First-principles data

Formula & Method & Remark & Standard reduction potential vs SHE [V] \\
\hline
aqueous half-reaction [Ir(OH)5(H2O)]⁻ + H⁺ + e⁻ ⇌ [Ir(OH)4(H2O)2]⁻ & r2SCAN-D4/SMD//B3LYP-D4 with 12 explicit outer waters & the method's mean absolute error on like measurements is 0.30 V & 0.31 \\